First-principles data

single Mo adatom on the Cu(100) surface whose outermost layer is one-quarter Sb
functional: RPBE
remark: not checked against measurements; the adatom is metastable, as it's lower once it enters or rearranges the surface; the added element's arrangement is assumed
barrier for exchange with a surface atom: 0.015 eV